DFT results

crystal & symmetry & system & functional & remark & DOS within ~0.2 eV of E$_F$ [states/eV per atom] \\
\hline
NbZrS2Te2 & P2/m & sheet, 1 layer & optB88-vdW & doubtful: the k-mesh, or the interpolation on it, may be too coarse & 0.645 \\
HfTiS$_2$Se$_2$ & P2/m, no. 10 & 2D form, 2 monolayers & PBE+D3(BJ) & - & 0.118 \\